Relaxed structures from a DFT study of atomic Cl adsorbed on Si-terminated NbSi2(10-12) precovered with 3.9 N per nm²

They can include metastable forms and reference structures, such as a clean host or a free molecule. Learned potentials proposed many of the starting structures, and made any amorphous part.

A slab (N6Nb27Si60), relaxed in rev-vdW-DF2 with the first 45 atoms held:
93
Lattice="14.3393 0 0 -4.658 10.7008 0 0 0 22.5" pbc="T T F"
Si 10.837 1.617 6
Si 6.56 2.243 6.037
Si -0.275 5.184 6
Si 9.787 5.81 6.037
Si 2.952 8.751 6
Si -1.325 9.377 6.037
Si 13.782 0.504 6.487
Si 2.67 4.071 6.487
Si 5.897 7.638 6.487
Nb 8.364 0.541 6.881
Si 4.105 1.081 6.863
Nb 11.592 4.108 6.881
Si 7.332 4.648 6.863
Nb 0.479 7.674 6.881
Si 10.559 8.215 6.863
Nb 0.284 2.986 7.313
Nb 3.511 6.553 7.313
Nb 6.738 10.12 7.313
Nb 1.702 0.082 7.744
Nb 4.929 3.648 7.744
Nb 8.156 7.215 7.744
Si 9.119 3.031 7.763
Si -1.993 6.598 7.763
Si 1.234 10.165 7.763
Si 12.238 1.901 8.138
Si 1.126 5.468 8.138
Si 4.353 9.035 8.138
Si 6.803 2.023 8.588
Si 2.526 2.649 8.626
Si 10.03 5.59 8.588
Si 5.753 6.216 8.626
Si -1.082 9.157 8.588
Si 8.981 9.783 8.626
Si 9.748 0.911 9.076
Si -1.364 4.478 9.076
Si 1.863 8.045 9.076
Nb 4.331 0.947 9.47
Si 0.071 1.487 9.451
Nb 7.558 4.514 9.47
Si 3.298 5.054 9.451
Nb 10.785 8.081 9.47
Si 6.525 8.621 9.451
Nb 10.589 3.393 9.901
Nb -0.523 6.96 9.901
Nb 2.704 10.526 9.901
Nb 11.984 0.469 10.282
Si 5.094 3.424 10.303
Nb 0.882 4.059 10.307
Si 8.353 7.009 10.332
Si -2.795 10.585 10.311
Nb 4.115 7.621 10.35
Si 8.214 2.282 10.685
Si 11.451 5.83 10.707
Si 0.357 9.416 10.679
Si 5.996 5.988 11.147
Si 2.766 2.469 11.192
Si 12.816 3.007 11.218
Si 1.735 6.6 11.152
Si 9.221 9.597 11.201
Si 4.931 10.172 11.166
Si -2.146 8.416 11.649
Si 5.723 1.295 11.663
Si 8.924 4.845 11.7
Nb 6.801 8.476 12.01
Nb 0.359 1.386 12.067
Nb 3.581 4.882 12.103
Si -0.721 5.513 12.135
Si 2.549 9.059 12.138
Si 10.38 1.925 12.155
Nb 6.526 3.757 12.435
Nb 3.289 0.2 12.465
Nb 9.727 7.321 12.603
Nb 7.942 0.872 12.841
Si 11.794 0.184 12.942
Si 1.218 4.144 12.944
Nb 11.163 4.532 12.929
Nb 0.113 8.045 12.859
Si 4.528 7.382 13.103
N 1.604 0.152 13.429
Si 4.126 2.406 13.376
N 7.91 7.383 13.436
Si 8.896 3.208 13.631
N 4.795 3.955 13.568
Si 6.666 6.177 13.576
Si 2.076 6.541 13.572
Si 4.936 9.754 13.619
Si 1.049 10.429 13.637
N 13.264 0.724 13.779
N 0.518 2.837 13.775
Si 9.843 9.998 13.8
Si 13.142 2.612 13.921
Si -1.988 7.123 13.892
N 10.899 6.237 14.022

A slab (N6Nb27Si60), relaxed in rev-vdW-DF2 with the first 45 atoms held:
93
Lattice="14.3393 0 0 -4.658 10.7008 0 0 0 22.5" pbc="T T F"
Si 10.837 1.617 6
Si 6.56 2.243 6.037
Si -0.275 5.184 6
Si 9.787 5.81 6.037
Si 2.952 8.751 6
Si -1.325 9.377 6.037
Si 13.782 0.504 6.487
Si 2.67 4.071 6.487
Si 5.897 7.638 6.487
Nb 8.364 0.541 6.881
Si 4.105 1.081 6.863
Nb 11.592 4.108 6.881
Si 7.332 4.648 6.863
Nb 0.479 7.674 6.881
Si 10.559 8.215 6.863
Nb 0.284 2.986 7.313
Nb 3.511 6.553 7.313
Nb 6.738 10.12 7.313
Nb 1.702 0.082 7.744
Nb 4.929 3.648 7.744
Nb 8.156 7.215 7.744
Si 9.119 3.031 7.763
Si -1.993 6.598 7.763
Si 1.234 10.165 7.763
Si 12.238 1.901 8.138
Si 1.126 5.468 8.138
Si 4.353 9.035 8.138
Si 6.803 2.023 8.588
Si 2.526 2.649 8.626
Si 10.03 5.59 8.588
Si 5.753 6.216 8.626
Si -1.082 9.157 8.588
Si 8.981 9.783 8.626
Si 9.748 0.911 9.076
Si -1.364 4.478 9.076
Si 1.863 8.045 9.076
Nb 4.331 0.947 9.47
Si 0.071 1.487 9.451
Nb 7.558 4.514 9.47
Si 3.298 5.054 9.451
Nb 10.785 8.081 9.47
Si 6.525 8.621 9.451
Nb 10.589 3.393 9.901
Nb -0.523 6.96 9.901
Nb 2.704 10.526 9.901
Nb 11.982 0.493 10.301
Si 5.088 3.456 10.339
Nb 0.909 4.046 10.335
Si 8.297 7.015 10.341
Nb 4.119 7.628 10.334
Si -2.779 10.562 10.302
Si 8.237 2.287 10.702
Si 11.447 5.854 10.729
Si 0.351 9.382 10.672
Si 2.792 2.431 11.223
Si 12.834 3.019 11.207
Si 1.718 6.608 11.192
Si 9.191 9.592 11.201
Si 4.932 10.171 11.181
Si 5.962 5.985 11.293
Si 5.786 1.351 11.583
Si 9.043 4.936 11.612
Si -2.202 8.416 11.648
Nb 0.369 1.335 12.001
Si 10.414 1.99 12.14
Nb 3.493 4.908 12.098
Si -0.705 5.482 12.14
Nb 6.704 8.465 12.083
Si 2.535 9.109 12.152
Nb 3.283 0.165 12.513
Nb 6.643 3.742 12.458
Nb 9.761 7.408 12.464
Si 11.854 0.204 12.899
Nb 7.956 0.988 12.909
Nb 11.236 4.427 12.892
Nb 0.013 8.141 12.909
Si 0.877 3.835 13.004
Si 4.082 7.377 12.979
Si 4.38 2.593 13.255
Si 7.576 6.139 13.26
N 1.591 0.271 13.459
Si -2.206 6.811 13.6
Si 13.103 2.624 13.733
Si 1.879 6.397 13.735
Si 5.093 9.944 13.737
Si 9.865 9.976 13.695
N 13.315 0.766 13.759
N 2.143 4.663 13.848
N 5.354 8.216 13.81
N 7.8 2.721 13.917
N -0.091 9.851 13.892
Si 8.884 4.065 13.965
Si 5.546 0.553 14.053

A slab (N6Nb27Si60), relaxed in rev-vdW-DF2 with the first 45 atoms held:
93
Lattice="14.3393 0 0 -4.658 10.7008 0 0 0 22.5" pbc="T T F"
Si 10.837 1.617 6
Si 6.56 2.243 6.037
Si -0.275 5.184 6
Si 9.787 5.81 6.037
Si 2.952 8.751 6
Si -1.325 9.377 6.037
Si 13.782 0.504 6.487
Si 2.67 4.071 6.487
Si 5.897 7.638 6.487
Nb 8.364 0.541 6.881
Si 4.105 1.081 6.863
Nb 11.592 4.108 6.881
Si 7.332 4.648 6.863
Nb 0.479 7.674 6.881
Si 10.559 8.215 6.863
Nb 0.284 2.986 7.313
Nb 3.511 6.553 7.313
Nb 6.738 10.12 7.313
Nb 1.702 0.082 7.744
Nb 4.929 3.648 7.744
Nb 8.156 7.215 7.744
Si 9.119 3.031 7.763
Si -1.993 6.598 7.763
Si 1.234 10.165 7.763
Si 12.238 1.901 8.138
Si 1.126 5.468 8.138
Si 4.353 9.035 8.138
Si 6.803 2.023 8.588
Si 2.526 2.649 8.626
Si 10.03 5.59 8.588
Si 5.753 6.216 8.626
Si -1.082 9.157 8.588
Si 8.981 9.783 8.626
Si 9.748 0.911 9.076
Si -1.364 4.478 9.076
Si 1.863 8.045 9.076
Nb 4.331 0.947 9.47
Si 0.071 1.487 9.451
Nb 7.558 4.514 9.47
Si 3.298 5.054 9.451
Nb 10.785 8.081 9.47
Si 6.525 8.621 9.451
Nb 10.589 3.393 9.901
Nb -0.523 6.96 9.901
Nb 2.704 10.526 9.901
Nb 11.992 0.478 10.304
Si 5.076 3.43 10.309
Si 8.343 7.003 10.309
Nb 4.111 7.638 10.329
Nb 0.915 4.064 10.353
Si -2.788 10.58 10.373
Si 8.222 2.28 10.699
Si 11.43 5.848 10.704
Si 0.344 9.403 10.713
Si 5.974 5.985 11.122
Si 12.805 3.024 11.208
Si 1.74 6.625 11.162
Si 9.212 9.592 11.238
Si 4.929 10.166 11.168
Si 2.729 2.414 11.311
Si 5.77 1.295 11.588
Si 8.954 4.853 11.698
Si -2.186 8.419 11.684
Si 10.364 1.94 12.142
Nb 3.557 4.962 12.06
Si -0.726 5.455 12.112
Nb 6.786 8.43 12.057
Si 2.554 9.113 12.123
Nb 0.25 1.385 12.175
Nb 6.589 3.767 12.367
Nb 9.722 7.35 12.502
Nb 3.442 0.129 12.592
Nb 7.921 0.895 12.885
Nb 11.204 4.404 12.872
Nb 0.075 8.059 12.913
Si 11.843 0.194 12.956
Si 1.106 4.146 13.045
Si 4.461 7.431 12.998
Si 4.332 2.769 13.191
Si -3.633 9.748 13.239
N 7.948 7.302 13.449
Si 6.701 6.086 13.466
Si 8.918 3.287 13.628
Si -2.197 6.754 13.616
Si 4.974 9.818 13.628
Si 2.175 6.664 13.713
N 13.114 0.908 13.831
N 0.399 2.812 13.79
N 2.375 4.941 13.89
N 0.019 9.688 13.939
Si 13.003 2.661 13.956
Si 5.596 0.459 14.166
N 4.122 1.449 14.243

A slab (N6Nb27Si60), relaxed in rev-vdW-DF2 with the first 45 atoms held:
93
Lattice="14.3393 0 0 -4.658 10.7008 0 0 0 22.5" pbc="T T F"
Si 10.837 1.617 6
Si 6.56 2.243 6.037
Si -0.275 5.184 6
Si 9.787 5.81 6.037
Si 2.952 8.751 6
Si -1.325 9.377 6.037
Si 13.782 0.504 6.487
Si 2.67 4.071 6.487
Si 5.897 7.638 6.487
Nb 8.364 0.541 6.881
Si 4.105 1.081 6.863
Nb 11.592 4.108 6.881
Si 7.332 4.648 6.863
Nb 0.479 7.674 6.881
Si 10.559 8.215 6.863
Nb 0.284 2.986 7.313
Nb 3.511 6.553 7.313
Nb 6.738 10.12 7.313
Nb 1.702 0.082 7.744
Nb 4.929 3.648 7.744
Nb 8.156 7.215 7.744
Si 9.119 3.031 7.763
Si -1.993 6.598 7.763
Si 1.234 10.165 7.763
Si 12.238 1.901 8.138
Si 1.126 5.468 8.138
Si 4.353 9.035 8.138
Si 6.803 2.023 8.588
Si 2.526 2.649 8.626
Si 10.03 5.59 8.588
Si 5.753 6.216 8.626
Si -1.082 9.157 8.588
Si 8.981 9.783 8.626
Si 9.748 0.911 9.076
Si -1.364 4.478 9.076
Si 1.863 8.045 9.076
Nb 4.331 0.947 9.47
Si 0.071 1.487 9.451
Nb 7.558 4.514 9.47
Si 3.298 5.054 9.451
Nb 10.785 8.081 9.47
Si 6.525 8.621 9.451
Nb 10.589 3.393 9.901
Nb -0.523 6.96 9.901
Nb 2.704 10.526 9.901
Nb 12.005 0.468 10.311
Si 5.106 3.417 10.332
Nb 0.878 4.059 10.303
Si 8.347 7.007 10.316
Nb 4.108 7.606 10.289
Si -2.823 10.589 10.34
Si 8.209 2.27 10.705
Si 11.458 5.813 10.679
Si 0.347 9.438 10.685
Si 2.725 2.436 11.212
Si 12.823 3.04 11.202
Si 6.014 6.026 11.2
Si 1.72 6.598 11.17
Si 9.254 9.602 11.234
Si 4.934 10.137 11.197
Si -2.094 8.499 11.578
Si 5.722 1.333 11.727
Si 8.925 4.848 11.684
Nb 6.816 8.473 12.006
Si 10.366 1.897 12.069
Nb 3.576 4.877 12.085
Si -0.697 5.512 12.126
Si 2.514 9.069 12.148
Nb 0.256 1.409 12.161
Nb 3.387 0.207 12.397
Nb 6.503 3.805 12.505
Nb 9.771 7.332 12.532
Nb 0.076 8.051 12.844
Nb 7.991 0.848 12.875
Si 1.229 4.133 12.906
Nb 11.175 4.578 12.949
Si 4.006 7.352 12.889
Si 11.89 0.241 12.973
Si -3.499 9.76 13.277
Si 3.914 2.442 13.452
N 8.083 7.493 13.473
Si 8.931 3.204 13.61
N 4.76 3.928 13.569
Si 1.073 10.392 13.644
Si 1.895 6.43 13.681
Si 5.174 9.752 13.732
N 13.132 1.013 13.835
N 0.479 2.885 13.781
Si 6.714 6.488 13.806
N 5.448 7.908 13.778
Si 13.07 2.771 13.93
N 11.077 6.296 13.895
Si -2.271 7.717 13.977

A slab (ClN6Nb27Si60), relaxed in rev-vdW-DF2 with the first 45 atoms held:
94
Lattice="14.3393 0 0 -4.658 10.7008 0 0 0 22.5" pbc="T T F"
Si 10.837 1.617 6
Si 6.56 2.243 6.037
Si -0.275 5.184 6
Si 9.787 5.81 6.037
Si 2.952 8.751 6
Si -1.325 9.377 6.037
Si 13.782 0.504 6.487
Si 2.67 4.071 6.487
Si 5.897 7.638 6.487
Nb 8.364 0.541 6.881
Si 4.105 1.081 6.863
Nb 11.592 4.108 6.881
Si 7.332 4.648 6.863
Nb 0.479 7.674 6.881
Si 10.559 8.215 6.863
Nb 0.284 2.986 7.313
Nb 3.511 6.553 7.313
Nb 6.738 10.12 7.313
Nb 1.702 0.082 7.744
Nb 4.929 3.648 7.744
Nb 8.156 7.215 7.744
Si 9.119 3.031 7.763
Si -1.993 6.598 7.763
Si 1.234 10.165 7.763
Si 12.238 1.901 8.138
Si 1.126 5.468 8.138
Si 4.353 9.035 8.138
Si 6.803 2.023 8.588
Si 2.526 2.649 8.626
Si 10.03 5.59 8.588
Si 5.753 6.216 8.626
Si -1.082 9.157 8.588
Si 8.981 9.783 8.626
Si 9.748 0.911 9.076
Si -1.364 4.478 9.076
Si 1.863 8.045 9.076
Nb 4.331 0.947 9.47
Si 0.071 1.487 9.451
Nb 7.558 4.514 9.47
Si 3.298 5.054 9.451
Nb 10.785 8.081 9.47
Si 6.525 8.621 9.451
Nb 10.589 3.393 9.901
Nb -0.523 6.96 9.901
Nb 2.704 10.526 9.901
Nb 11.996 0.468 10.29
Si 5.065 3.449 10.335
Nb 0.898 4.043 10.326
Si 8.34 7.008 10.311
Nb 4.093 7.618 10.297
Si -2.766 10.58 10.308
Si 8.227 2.292 10.732
Si 11.449 5.846 10.711
Si 0.344 9.388 10.668
Si 2.788 2.429 11.217
Si 12.826 3.017 11.2
Si 5.94 6.011 11.174
Si 1.688 6.599 11.184
Si 9.239 9.611 11.181
Si 4.938 10.123 11.199
Si 5.82 1.387 11.604
Si -2.174 8.419 11.638
Si 8.975 4.888 11.69
Nb 0.364 1.342 11.999
Nb 6.813 8.44 12.008
Nb 3.45 4.893 12.076
Si -0.75 5.462 12.119
Si 2.512 9.1 12.138
Si 10.409 1.947 12.178
Nb 6.525 3.853 12.44
Nb 3.324 0.187 12.534
Nb 9.718 7.415 12.495
Si 11.857 0.193 12.92
Nb 7.988 0.824 12.874
Nb 11.212 4.428 12.887
Si 3.941 7.316 12.896
Nb 0.004 8.149 12.918
Si 0.856 3.829 12.992
Si 4.375 2.6 13.26
N 8.006 7.325 13.445
N 1.627 0.323 13.463
Si 8.775 3.206 13.561
Si -2.205 6.822 13.622
Si 13.098 2.609 13.722
Si 1.833 6.386 13.742
Si 6.58 6.367 13.71
Si 9.928 10.03 13.748
N 13.328 0.752 13.771
N 2.114 4.656 13.844
N 5.404 7.878 13.75
Si 5.175 9.737 13.757
N -0.061 9.86 13.906
Si 5.64 0.537 13.975
Cl 9.849 4.268 15.153

A slab (ClN6Nb27Si60), relaxed in rev-vdW-DF2 with the first 45 atoms held:
94
Lattice="14.3393 0 0 -4.658 10.7008 0 0 0 22.5" pbc="T T F"
Si 10.837 1.617 6
Si 6.56 2.243 6.037
Si -0.275 5.184 6
Si 9.787 5.81 6.037
Si 2.952 8.751 6
Si -1.325 9.377 6.037
Si 13.782 0.504 6.487
Si 2.67 4.071 6.487
Si 5.897 7.638 6.487
Nb 8.364 0.541 6.881
Si 4.105 1.081 6.863
Nb 11.592 4.108 6.881
Si 7.332 4.648 6.863
Nb 0.479 7.674 6.881
Si 10.559 8.215 6.863
Nb 0.284 2.986 7.313
Nb 3.511 6.553 7.313
Nb 6.738 10.12 7.313
Nb 1.702 0.082 7.744
Nb 4.929 3.648 7.744
Nb 8.156 7.215 7.744
Si 9.119 3.031 7.763
Si -1.993 6.598 7.763
Si 1.234 10.165 7.763
Si 12.238 1.901 8.138
Si 1.126 5.468 8.138
Si 4.353 9.035 8.138
Si 6.803 2.023 8.588
Si 2.526 2.649 8.626
Si 10.03 5.59 8.588
Si 5.753 6.216 8.626
Si -1.082 9.157 8.588
Si 8.981 9.783 8.626
Si 9.748 0.911 9.076
Si -1.364 4.478 9.076
Si 1.863 8.045 9.076
Nb 4.331 0.947 9.47
Si 0.071 1.487 9.451
Nb 7.558 4.514 9.47
Si 3.298 5.054 9.451
Nb 10.785 8.081 9.47
Si 6.525 8.621 9.451
Nb 10.589 3.393 9.901
Nb -0.523 6.96 9.901
Nb 2.704 10.526 9.901
Nb 12.008 0.482 10.327
Si 5.074 3.447 10.317
Nb 0.897 4.048 10.319
Si 8.339 7.008 10.295
Nb 4.097 7.625 10.299
Si -2.768 10.592 10.365
Si 8.22 2.277 10.737
Si 11.449 5.852 10.688
Si 0.334 9.395 10.703
Si 12.813 3.034 11.187
Si 5.958 6.035 11.17
Si 1.697 6.597 11.169
Si 9.239 9.593 11.197
Si 4.94 10.13 11.221
Si 2.722 2.387 11.309
Si 5.795 1.345 11.616
Si 8.957 4.873 11.674
Si -2.161 8.427 11.662
Nb 3.464 4.915 12.042
Nb 6.84 8.46 12.019
Nb 0.273 1.359 12.066
Si -0.737 5.449 12.101
Si 2.517 9.097 12.136
Si 10.393 1.954 12.188
Nb 6.517 3.865 12.425
Nb 9.749 7.377 12.467
Nb 3.474 0.119 12.594
Nb 7.954 0.823 12.899
Nb 11.181 4.456 12.862
Si 3.959 7.333 12.901
Nb 0.04 8.036 12.9
Si 11.98 0.253 12.998
Si 0.878 3.796 12.976
Si 4.307 2.774 13.219
Si -3.589 9.77 13.187
N 8.044 7.34 13.44
Si 8.755 3.203 13.564
Si -2.193 6.817 13.616
Si 13.024 2.775 13.705
Si 1.878 6.345 13.742
Si 6.62 6.373 13.683
N 5.432 7.877 13.75
N 13.266 1.045 13.843
N 2.16 4.617 13.819
Si 5.22 9.749 13.751
N 0.059 9.679 13.925
Si 5.631 0.447 14.181
N 4.153 1.436 14.256
Cl 9.837 4.271 15.138

A slab (ClN6Nb27Si60), relaxed in rev-vdW-DF2 with the first 45 atoms held:
94
Lattice="14.3393 0 0 -4.658 10.7008 0 0 0 22.5" pbc="T T F"
Si 10.837 1.617 6
Si 6.56 2.243 6.037
Si -0.275 5.184 6
Si 9.787 5.81 6.037
Si 2.952 8.751 6
Si -1.325 9.377 6.037
Si 13.782 0.504 6.487
Si 2.67 4.071 6.487
Si 5.897 7.638 6.487
Nb 8.364 0.541 6.881
Si 4.105 1.081 6.863
Nb 11.592 4.108 6.881
Si 7.332 4.648 6.863
Nb 0.479 7.674 6.881
Si 10.559 8.215 6.863
Nb 0.284 2.986 7.313
Nb 3.511 6.553 7.313
Nb 6.738 10.12 7.313
Nb 1.702 0.082 7.744
Nb 4.929 3.648 7.744
Nb 8.156 7.215 7.744
Si 9.119 3.031 7.763
Si -1.993 6.598 7.763
Si 1.234 10.165 7.763
Si 12.238 1.901 8.138
Si 1.126 5.468 8.138
Si 4.353 9.035 8.138
Si 6.803 2.023 8.588
Si 2.526 2.649 8.626
Si 10.03 5.59 8.588
Si 5.753 6.216 8.626
Si -1.082 9.157 8.588
Si 8.981 9.783 8.626
Si 9.748 0.911 9.076
Si -1.364 4.478 9.076
Si 1.863 8.045 9.076
Nb 4.331 0.947 9.47
Si 0.071 1.487 9.451
Nb 7.558 4.514 9.47
Si 3.298 5.054 9.451
Nb 10.785 8.081 9.47
Si 6.525 8.621 9.451
Nb 10.589 3.393 9.901
Nb -0.523 6.96 9.901
Nb 2.704 10.526 9.901
Nb 11.991 0.471 10.29
Si 5.084 3.457 10.305
Nb 0.902 4.046 10.326
Si 8.302 7.004 10.335
Nb 4.11 7.632 10.326
Si -2.738 10.585 10.32
Si 8.226 2.284 10.697
Si 11.425 5.863 10.742
Si 0.358 9.375 10.682
Si 12.837 2.997 11.198
Si 1.703 6.606 11.183
Si 9.195 9.566 11.166
Si 4.913 10.162 11.194
Si 2.788 2.436 11.259
Si 5.95 6.028 11.25
Si 5.814 1.373 11.558
Si 8.99 4.912 11.714
Si -2.208 8.408 11.677
Nb 0.379 1.315 12.003
Nb 3.487 4.936 12.052
Si -0.745 5.421 12.109
Nb 6.722 8.489 12.056
Si 2.525 9.104 12.148
Si 10.401 1.955 12.163
Nb 6.599 3.822 12.364
Nb 9.736 7.386 12.476
Nb 3.357 0.169 12.707
Si 11.83 0.213 12.924
Nb 7.917 0.864 12.868
Nb 11.238 4.378 12.889
Nb 0.012 8.078 12.9
Si 0.918 3.807 12.98
Si 4.088 7.376 12.973
Si 4.371 2.83 13.234
Si 7.454 6.163 13.226
N 1.571 0.128 13.395
Si 8.809 3.187 13.575
Si -2.223 6.785 13.6
Si 9.805 9.893 13.633
Si 13.143 2.582 13.72
Si 1.902 6.383 13.723
N 13.336 0.716 13.753
N 2.159 4.653 13.844
N 5.371 8.195 13.804
Si 5.086 9.922 13.753
N 0.061 9.73 13.902
Si 5.68 0.469 14.168
N 4.238 1.488 14.261
Cl 9.932 4.14 15.196

A slab (N6Nb27Si60), relaxed in rev-vdW-DF2 with the first 45 atoms held:
93
Lattice="14.3393 0 0 -4.658 10.7008 0 0 0 22.5" pbc="T T F"
Si 10.837 1.617 6
Si 6.56 2.243 6.037
Si -0.275 5.184 6
Si 9.787 5.81 6.037
Si 2.952 8.751 6
Si -1.325 9.377 6.037
Si 13.782 0.504 6.487
Si 2.67 4.071 6.487
Si 5.897 7.638 6.487
Nb 8.364 0.541 6.881
Si 4.105 1.081 6.863
Nb 11.592 4.108 6.881
Si 7.332 4.648 6.863
Nb 0.479 7.674 6.881
Si 10.559 8.215 6.863
Nb 0.284 2.986 7.313
Nb 3.511 6.553 7.313
Nb 6.738 10.12 7.313
Nb 1.702 0.082 7.744
Nb 4.929 3.648 7.744
Nb 8.156 7.215 7.744
Si 9.119 3.031 7.763
Si -1.993 6.598 7.763
Si 1.234 10.165 7.763
Si 12.238 1.901 8.138
Si 1.126 5.468 8.138
Si 4.353 9.035 8.138
Si 6.803 2.023 8.588
Si 2.526 2.649 8.626
Si 10.03 5.59 8.588
Si 5.753 6.216 8.626
Si -1.082 9.157 8.588
Si 8.981 9.783 8.626
Si 9.748 0.911 9.076
Si -1.364 4.478 9.076
Si 1.863 8.045 9.076
Nb 4.331 0.947 9.47
Si 0.071 1.487 9.451
Nb 7.558 4.514 9.47
Si 3.298 5.054 9.451
Nb 10.785 8.081 9.47
Si 6.525 8.621 9.451
Nb 10.589 3.393 9.901
Nb -0.523 6.96 9.901
Nb 2.704 10.526 9.901
Nb 11.995 0.473 10.293
Si 5.073 3.454 10.344
Nb 0.902 4.042 10.325
Si 8.345 7.002 10.314
Nb 4.095 7.617 10.297
Si -2.768 10.579 10.31
Si 8.226 2.3 10.73
Si 11.446 5.841 10.705
Si 0.347 9.387 10.67
Si 2.793 2.43 11.213
Si 12.825 3.021 11.207
Si 5.944 6.003 11.187
Si 1.691 6.599 11.185
Si 9.241 9.61 11.187
Si 4.938 10.136 11.2
Si 5.83 1.387 11.604
Si -2.175 8.419 11.647
Si 8.949 4.881 11.712
Nb 0.362 1.346 12.001
Nb 6.811 8.445 12.008
Nb 3.448 4.893 12.082
Si -0.727 5.471 12.122
Si 2.528 9.115 12.138
Si 10.403 1.943 12.167
Nb 6.562 3.836 12.45
Nb 3.324 0.193 12.532
Nb 9.723 7.405 12.5
Si 11.865 0.194 12.921
Nb 8.006 0.867 12.884
Nb 11.201 4.434 12.878
Si 3.942 7.317 12.895
Nb 0.01 8.159 12.924
Si 0.843 3.831 12.999
Si 4.395 2.604 13.264
N 8.007 7.343 13.445
N 1.631 0.331 13.467
Si 8.917 3.292 13.639
Si -2.214 6.785 13.604
Si 13.07 2.622 13.732
Si 1.832 6.384 13.745
Si 6.592 6.372 13.707
N 5.404 7.881 13.749
Si 5.171 9.738 13.746
N 13.327 0.762 13.778
N 2.114 4.653 13.839
Si 9.93 10.039 13.759
N -0.047 9.866 13.902
Si 5.644 0.555 13.974
